Calculations on a surface Cu atom (bonded to H and 9 Cu; level with the adsorbate-free surface's top heavy atom; one of 2 alike) beside reacted AlH3(NEtMe2) (split into C4H13AlN (on Cu) and H (on Cu)) on clean (111) surface of copper (coverage 1.14 per nm²) with r2SCAN ΔSCF on r2SCAN+rVV10 geometries (remark: its lab check passed, but had no case like this; other products may be lower) yield a Cu 2p3/2 BE (vs. EF, one-point calibration to experiment) of 932.70 eV, an EB(Cu 2p3/2) − EB(substrate Cu 2p3/2) of -0.11 eV, an initial-state Cu 2p3/2 chemical shift referenced to the substrate signal of -0.17 eV and a final-state relaxation term in BE(Cu 2p3/2) − BE(substrate Cu 2p3/2) of 0.06 eV.